Computed values

We ran ωB97M-V/SMD//B3LYP-D4 with no outer waters on aqueous-phase [Pt(C3H4N2)(OH)(H2O)2]+ (square planar, singlet, ligand bound by 1 ring N, protonated at ring N; ligand, in any protonation state: imidazole) and found that its Pt–N(ring) WBI is 0.51, its Pt-OH bond order (Wiberg) is 0.56, its smallest Pt–O(water) Wiberg bond index (WBI) is 0.27 and its max. WBI(Pt–OH2) is 0.28.